r2SCAN+D3(BJ) gives a neutral nitrogen monovacancy (V_N) (next to 3 Ca, 1 Ge and 2 Sn) in Ca4Sn3GeN8 (No. 166) (vs. pure elements, 32 atoms/cell) (remark: doubtful: it includes the strain energy of another functional's geometry) a formation energy of 2.69 eV.
MACE-MPA-0 (machine-learned potential) gives a neutral cobalt monovacancy (V_Co) in Mg2Rh5CoB2 (No. 127) (vs. pure elements, 40 atoms/cell) a formation energy of 0.62 eV.